Computed values

Cs2K3IrO6 (space group C2/m, No. 12) was studied in r2SCAN, where its hole eff. mass (b direction) equals 12 m₀, its mh* at 11° from [10−1] equals 16 m₀ and its mh* at 17° from [101] equals 18 m₀. RbEuBeF6 (space group P2_1/m, No. 11) was studied in HSE06, where its calculated direct band gap equals 5.40 eV. GdCu2O4 (space group C2/c) was studied in r2SCAN, where its C44 equals 64.6 GPa, its C55 equals 68.6 GPa, its C66 equals 66.6 GPa, its C15 equals -30.6 GPa, its C25 equals -3.6 GPa and its C35 equals 21.2 GPa. VCr5Ir6 (space group Immm, No. 71) was studied in r2SCAN, where its vanadium 3d occupation number per atom equals 3.8, its occupied V 3d band centre relative to EF equals -2.54 eV, its chromium 3d occupation number per atom equals 5.0, its occupied Cr 3d band centre relative to EF equals -2.08 eV, its iridium 5d occupation number per atom equals 7.9 and its occupied Ir 5d band centre relative to EF equals -3.32 eV.